First-principles data

Q: What does HSE06 give for the Zn-H pair (Zn_Al–H_i) in aluminum nitride (in its lowest form at each charge) (remark: the pair may not be bound; not checked against measurements)?
A: The (0/2-) transition level above the valence band is 4.06 eV, the pressure coefficient of the (0/-2) charge transition level with respect to the valence band edge is 1 meV/GPa and the pressure coefficient of the (0/-2) transition level relative to the conduction band, as depth below the CBM is 43 meV/GPa.

Task: estimate the HSE06 on r²SCAN geometries result for an In atom (bonded to 6 O at 2.07 to 2.41 Å) in amorphous indium-gallium oxide (3:1 In:Ga) (defect-free, quenched sample 4) (remark: such values missed their lab check, which had only other elements; a learned potential made the glass).
Answer: QCC C_Q for In-115 -177 MHz

Task: estimate the rev-vdW-DF2 result for the reaction CH3CH* → CH3C* + H* on Cu(111).
Answer: TS C···H distance (bond cleavage) 1.77 Å, absolute value of the transition-state imaginary frequency, frozen slab 802 1/cm, q_ads(TS), net Bader charge -0.49 e and zero-point energy contribution to the forward activation barrier -0.13 eV

Task: estimate the LDA result for TiO2 (anatase, 8 f.u.) with Er on 1 of the Ti sites and 1 H in interstitial positions (lowest arrangement found, stress-free, space group P1, the ideal anatase cell's axes a ≤ b) (remark: the same calculation in r2SCAN+rVV10 missed its lab check; functionals disagree on whether it's polar; the cell is polar, so this may be a frozen ferroelectric's response).
Answer: wavenumber of the soft transverse optical phonon polarised along a 154 1/cm, b-axis soft-mode frequency 120 1/cm, c-axis soft-mode frequency 347 1/cm, relative weight of the soft mode in the phonon part of the permittivity (E ∥ a) 0.12, ratio of the soft-mode dielectric strength to the ionic permittivity along b 0.26 and Δε_soft/ε_ion along c 0.14

Q: What does ωB97M-V//r²SCAN+rVV10 with a CCSD(T) cluster correction give for the etch step (*Ge)(*GeH)(*Si)SiH + HF(g) → (*Ge)(*GeH)(*Si)SiF + H2(g) (HF replacing H) on Si0.5Ge0.5(100)-(2×1), with one H on each dimer atom (at a site where one Si atom starts bonded to H at 1.49, Si at 2.36, Ge at 2.40, Ge at 2.45 Å, 1.22 nm² cell) (remark: not checked against measurements; one random arrangement of the alloy)?
A: The ΔE_ads before reaction (negative if bound) is -0.19 eV, the reaction energy from the separated reactants to the separated products is -0.93 eV, the reaction energy from the separated reactants to the adsorbed products, before desorption is -0.99 eV and the energy of the desorbed gaseous product relative to its adsorbed state is 0.06 eV.

Task: estimate the rev-vdW-DF2//r²SCAN+rVV10 result for HCOOH on free-standing monolayer MoS2 with 1/16 of the top-layer S atoms removed (coverage 0.72 per nm², intact) (remark: not checked against measurements).
Answer: energy of adsorption, negative when adsorption is favorable -0.29 eV

Q: What does detailed balance with unit sticking on rev-vdW-DF2 give for cyclo[C(C(CH2)(CH3))CHCHC(CH3)CHCH] adsorbed on Ru(10-11) (remark: this method missed its lab check on binding energies)?
A: The log10 of the rate constant for desorption in s⁻¹ at 200 °C is -24.5, the log10 of the rate constant for desorption in s⁻¹ at 300 °C is -16.7 and the log10 of the rate constant for desorption in s⁻¹ at 400 °C is -11.2.

Task: estimate the scalar-relativistic r²SCAN result for a pair of neutral Br and Cs atoms in vacuum (lowest electronic state found, spin-unrestricted).
Answer: number of excess majority-spin electrons at a distance of 1.4 Å 2, number of excess majority-spin electrons at a distance of 1.5 Å 0.00, number of excess majority-spin electrons at a distance of 1.6 Å 0.00, number of excess majority-spin electrons at a distance of 1.8 Å 0.00, number of excess majority-spin electrons at a distance of 2 Å 0.00 and number of excess majority-spin electrons at a distance of 2.2 Å 0.00

Task: estimate the scalar-relativistic r²SCAN result for a pair of neutral C and Y atoms in vacuum (lowest electronic state found).
Answer: E_HOMO at R = 0.4 Å -3.17 eV, E_HOMO at R = 0.45 Å -2.58 eV, E_HOMO at R = 0.5 Å -2.09 eV, E_HOMO at R = 0.6 Å -2.77 eV, E_HOMO at R = 0.7 Å -2.71 eV and E_HOMO at R = 0.8 Å -2.77 eV

Q: What does optB88-vdW//rev-vdW-DF2 give for the reaction SiF2I2* → SiF2I* + I* on Si-terminated MnP-type RhSi(011) (axes b < a < c) (remark: not checked against measurements)?
A: The reaction energy for separately adsorbed reactants and products is -1.48 eV.

Task: estimate the rev-vdW-DF2 on r²SCAN+rVV10 geometries result for lone aluminum atom on a free-standing one-layer 1H-WSe2 membrane with a small pore of two neighbouring missing Se columns (remark: the same calculation in r2SCAN+rVV10 missed its lab check).
Answer: E_bind at the most favourable binding site, free-atom reference, positive when bound 2.82 eV, relative energy of the permeation transition state (reference: isolated atom) -2.15 eV, energy at the global minimum site vs. adatom on the pristine sheet -1.93 eV and energy at the through-sheet saddle point with respect to an adatom on the defect-free sheet -1.26 eV

Task: estimate the detailed balance with unit sticking on RPBE//rev-vdW-DF2 result for adsorbed HI on Rh(111) (remark: the same calculation in rev-vdW-DF2 missed its lab check on binding energies; some starts fell apart, so it may be short-lived).
Answer: log10 of the rate constant for desorption in s⁻¹ at 200 °C 13.3, log10 of the rate constant for desorption in s⁻¹ at 300 °C 13.4 and log10 of the rate constant for desorption in s⁻¹ at 400 °C 13.5

Q: What does ωB97M-V//PBE0-D3(BJ) give for the gas-phase reaction Al(N(CH3)2)3 → Al(N(CH3)2) + CH3N(CH3)N(CH3)CH3 (remark: not checked against measurements)?
A: The ΔH_298K of reaction is 348.7 kJ mol⁻¹.

Task: estimate the r²SCAN+rVV10//rev-vdW-DF2 result for cyclo[CH(O)CHCHCHCH]_ads → cyclo[CCHCH(O)CHCH]_ads + H_ads at the iridium (211) surface (remark: the same calculation in rev-vdW-DF2 missed its lab check).
Answer: E_a from the adsorbed reactant 1.02 eV

Q: What does RPBE//rev-vdW-DF2 give for the elementary step H2* → 2 H* on Ti5Si3(0001) with mixed Si/Ti termination (remark: not checked against measurements; the program warned about an electronic state; its magnetic state may differ from rev-vdW-DF2's)?
A: The reaction energy for separately adsorbed reactants and products is -2.16 eV.

Q: What does GGA-PBEsol give for C at the coincidence interface of Rh(111) with Ta-terminated WC-type TaN(0001) (one solute atom per 1.00 nm², matched at 16:13 surface cells, rotated by 13.9°, TaN strained by 1.5% and 1.5%) (remark: the same calculation in r2SCAN missed its lab check; an idealized interface, with no sites tried inside the TaN; the conductor would break within itself first)?
A: The ΔW_sep per solute atom (Rice-Wang), solute on the TaN fracture surface, negative for embrittlement is -0.36 eV.

Task: estimate the r²SCAN result for the vacancy-H pair (V_Zn–H_i) in IGZO (P2/m, monoclinic) (Ga and Zn ordered in rows, charge -1, Cs symmetry, local vibrational mode: the 2nd highest of 3, a bend or wag of H across its bond to O).
Answer: harmonic frequency 811 1/cm and harmonic vibrational frequency with ¹⁸O substituted for ¹⁶O at an O site 0.98 Å from the defect H atom 808 1/cm

Task: estimate the r²SCAN result for gallium nitride (P6_3mc, hexagonal) (wurtzite structure, in tension along [2-1-10], other stresses relaxed).
Answer: true tensile stress σ at ε = 1% 2.92 GPa, true tensile stress σ at ε = 2.5% 7.15 GPa, true tensile stress σ at ε = 5% 13.7 GPa, true tensile stress σ at ε = 7.5% 19.4 GPa, true tensile stress σ at ε = 10% 24.4 GPa and true tensile stress σ at ε = 12.5% 28.7 GPa

Task: estimate the transition-state theory on optB88-vdW//r²SCAN+rVV10 result for the reaction [C3H7O]* + MoCl5 → Cl* + [C3H7O]MoCl4 at a full inhibitor layer of isopropanol (bound by iPrOH + OH* → C3H7O* + H2O; 3.6 per nm²), less one molecule per cell, on a-Al2O3 with a surface OH coverage of 7.2 per nm² (1.11 nm² cell, gas at 10 Pa) (remark: not checked against measurements; an unconfirmed saddle; one patch of a glass that a learned potential made; the slab has a lower form; with estimated vibrations).
Answer: log₁₀ of the net reaction rate per surface site (s⁻¹) at 250 °C, side reactions ignored 4.1, log₁₀ of the net reaction rate per surface site (s⁻¹) at 400 °C, side reactions ignored 3.6 and log₁₀ of the net reaction rate per surface site (s⁻¹) at 550 °C, side reactions ignored 2.7

Task: estimate the r²SCAN result for H in an interstitial position in baddeleyite-type hafnium oxide (charge -1, C1 symmetry).
Answer: mean separation of the defect's hydrogen atom from 2 neighbouring hafnium atoms 1.979 Å and total magnetic moment (spin contribution) 0 μB

Task: estimate the PBE0-D3(BJ)//ωB97X-D3(BJ) result for gaseous pyrimidine.
Answer: ionization energy without geometry relaxation 9.59 eV

Q: What does r²SCAN+rVV10//rev-vdW-DF2 give for cyclo[CH(SiCl2)CHCHCHCH]* on Si-terminated PtSi(011) (lattice axes b < a < c) (remark: the same calculation in rev-vdW-DF2 missed its lab check)?
A: The ΔE_form (ref. HCl(g), SiH4(g), CH4(g), H2(g)) is 2.19 eV.

Q: What does r²SCAN give for tetragonal (P42/nmc) ZrO2 with Yb on 12.5% of the cation sites and compensating vacancies on 3.12% of the O sites (stress-free, one quasi-random Zr28Yb4O62 cell) (remark: the same calculation in r2SCAN+rVV10 missed its lab check)?
A: The mean static dielectric constant at fixed strain is 35.0, the smallest principal static relative permittivity, strain-clamped is 24.2, the intermediate principal value of the clamped static dielectric tensor is 40.1 and the highest principal component of the static clamped-strain permittivity is 40.7.

Task: estimate the ωB97M-V/SMD//B3LYP-D4 with 12 explicit outer waters result for [Bi(HO2)2(H2O)4]+ (solvent: water) (roughly octahedral, singlet, ligand bound by 2 O, protonated at O ×2; ligand, in any protonation state: peroxide).
Answer: total charge on the outer waters from IAO population analysis 0.16 e

Task: estimate the PW6B95-D3(BJ)//ωB97X-D3(BJ) result for the gas-phase adduct of AlF3 with HCOOH preceding protonolysis to Al(HCOO)F2 and HF (singlet) (remark: not checked against measurements).
Answer: ΔH(298 K) relative to separated reactants -158.7 kJ mol⁻¹

Task: estimate the HSE06 result for an In dangling-bond defect (two In–P back bonds, one In–O) in the interfacial region of HfO2 on In-terminated InP(001) (0.9 Å into the InP from interface 2, the lower cation-terminated (001) face of InP against HfO2, total charge +1, reaction: In-H + H on an anion → bare In + H2) (remark: one path at one site in one model; not checked against measurements).
Answer: forward reaction barrier 0.08 eV, reverse reaction barrier 0.74 eV and energy of the final state relative to the initial state -0.66 eV

Task: estimate the BEEF-vdW on rescaled rev-vdW-DF2 geometries result for the Pt_Ni defect 3.8 Å beneath the Si-terminated (111) surface of NiSi2 (remark: the same calculation in rev-vdW-DF2 missed its lab check on pure metals).
Answer: E_sub (Pt from Pt(s), Ni to FM Ni(s)) 0.06 eV

Q: What does ωB97M-V//ωB97X-D3(BJ) give for gaseous AlMe2(OH2) (name: aquadimethylaluminium)?
A: The E(cation, optimized) − E(cation, neutral geometry) is -1.16 eV and the E_anion(relaxed, weakly bound fragments) − E_anion(neutral geometry) is -0.47 eV.

Task: estimate the CCSD(T)//ωB97X-D3(BJ) result for the protonolysis reaction BCl3(g) + HI(g) → BCl2I(g) + HCl(g).
Answer: 298 K reaction enthalpy 23.6 kJ mol⁻¹

Task: estimate the PBEsol ΔSCF on r²SCAN geometries result for the Cl-F pair (Cl_C–F_i) in 4H-silicon carbide (4H polytype, charge 0, on the C site with 4 Si at 1.88 to 1.90 Å, atom: Si with 3 C at 1.85 Å and 3 Si at 2.48 to 2.54 Å, 2.7 Å from the defect) (remark: such values missed their lab check; the frozen core may make Si's shifts 10 to 20% too large).
Answer: Si 2p BE shift referenced to the same crystallographic site in the pristine host -1.03 eV and Si 2p XPS chemical shift vs. the mean of all silicon sites in the defect-free crystal -1.05 eV

Q: What does r²SCAN give for an O atom (bonded to 1 In and 3 Zn; 3.76 Å from the defect) at an O vacancy (charge +2; the missing O was bonded to 2 In and 2 Zn; nearest metals Zn at 1.8 Å, Zn at 2.4 Å, In at 2.6 Å, Zn at 2.6 Å and In at 2.7 Å) in amorphous indium-zinc oxide (1:3 In:Zn) (remark: such values missed their lab check; a learned potential made the glass)?
A: The ¹⁷O QCC (C_Q) is -2.16 MHz and the quadrupole asymmetry parameter η is 0.39.

Task: estimate the optB88-vdW//rev-vdW-DF2 result for the reaction SiH2Br* → SiHBr* + H* on W(110) (remark: the same calculation in rev-vdW-DF2 missed its lab check).
Answer: E_a from the adsorbed reactant 0.04 eV